DFT results

With r²SCAN-D4//ωB97X-D3(BJ), we obtain for the gas-phase dissociative ionization e⁻ + CoCl2(OMe2) → CoCl(OMe2)⁺ + Cl + 2 e⁻ (remark: not checked against measurements) a 0 K thermochemical threshold energy of 10.99 eV.
With DFT-r2SCAN, we obtain for off-center N on Si's site in HfSi2 in Cmcm, #63 (the 4c Si site whose nearest neighbor is Si at 2.58 Å) (remark: not checked against measurements) a relative formation energy of N (most stable site = 0) under extreme Hf-rich conditions, at which a native defect forms at no energy cost of 0.91 eV, a relative formation energy of N (most stable site = 0) under extreme Si-rich conditions, at which a native defect forms at no energy cost of 2.15 eV and a formation energy relative to the most stable N site, at the midpoint of the chemical potential range of 0.96 eV.